Simulation summary

Q: What does r²SCAN on r²SCAN+rVV10 geometries give for a Co atom (bonded to 7 C, and to Zr of the surface) of intact adsorbed CoCp(CO)2 on bare monoclinic ZrO2(-111) (coverage 0.75 per nm²) (remark: less sure, as electrons probably drifted into a level that the hole pulls down)?
A: The Bader charge of Co (with the core hole, counting its charge) is 0.41 e and the adsorbate's gain of Bader electrons with the core hole (which overstates the charge transfer) is 0.26.

Q: What does DD-r²SCAN give for Sn on Si's site next to a vacancy of O in α-quartz SiO2 in P3221 (in its lowest form at each charge) (remark: not checked against measurements)?
A: The relaxation volume (charge -1, Fermi level at the valence band top) is 11.5 Å³ and the relaxation volume (charge -1, Fermi level at the conduction band bottom) is -9.2 Å³.

Q: What does r²SCAN give for Si_Al point defect close to the interface of amorphous Al$_{2}$O$_{3}$ on amorphous InGaZnO$_{4}$ (at a depth of 0.9 Å in amorphous Al$_{2}$O$_{3}$ from interface 1) (remark: one site in one model; shallow levels aren't counted)?
A: The stable charge across the gap of amorphous InGaZnO4 is 1 e.

Task: estimate the transition-state theory on r²SCAN+rVV10 result for one H2O molecule in CaMgSi$_{2}$O$_{6}$ with an amorphous structure (at one cell's bottleneck, in a ring of 3 Ca, 1 Mg, 2 Si and 6 O atoms, centred 1.14 Å from the nearest atom of the undisturbed glass, closest contact H to O 1.37 Å) (remark: not checked against measurements; a learned potential made the glass; bonds of the glass change; may hold only below about 10^-7 Pa; for the intact gas, which may also react with the glass; a lower path may be missing; uncertain by an order of magnitude or more; a real film may be far more permeable).
Answer: log10 of the permeability in mol/(m s Pa) (that cell's, dilute gas, 25 °C) -39.1

Task: estimate the r²SCAN ΔSCF on HSE06 geometries result for an O atom (bonded to 1 H at 0.96 Å and 2 Hf at 2.00 to 2.33 Å; bonded to the added H; 2.9 Å into the amorphous HfO2 from the SiO2/HfO2 interface nearest the channel's lower face) at interstitial H (charge +1; 2.4 Å into the amorphous HfO2 from the SiO2/HfO2 interface nearest the channel's lower face) in a stack of HfO2/SiO2 on Si(110) (remark: atoms' shifts narrowly missed their lab check; one small model of the interface).
Answer: core-level O 1s binding-energy shift (relative to the same atom without the defect) 2.46 eV

Task: estimate the RPBE//rev-vdW-DF2 result for *HCOOH → *HCOO + *H on (CH$_{3}$)$_{3}$CN*-precovered Mo(321), 3.0 (CH$_{3}$)$_{3}$CN* nm⁻² (simulation cell of 1.67 nm² in the surface plane) (remark: not checked against measurements; the layer rearranges into a lower form than its reference; the layer rearranges into a higher form than its reference, and a lower one may exist; the layer has a lower arrangement that the search missed; the search may have missed a lower arrangement of the layer).
Answer: reaction energy (each species adsorbed separately) -1.83 eV

Q: What does rev-vdW-DF2 give for surface-bound Al(C$_{2}$H$_{5}$)$_{2}$Cl on aluminum-terminated Al$_{3}$Ti(110) (remark: this method missed its lab check on binding energies; some starts fell apart, so it may be short-lived)?
A: The harmonic free energy of adsorption at 10 Pa (200 °C) is 0.05 eV.

Q: What does CCSD(T)//ωB97X-D3(BJ) give for the gas-phase dissociative ionization e⁻ + Si(OMe)2(OiPr) → Si(OMe)2 + OiPr⁺ (rearranged) + 2 e⁻ (remark: not checked against measurements)?
A: The thermochemical threshold energy at 0 K is 8.60 eV.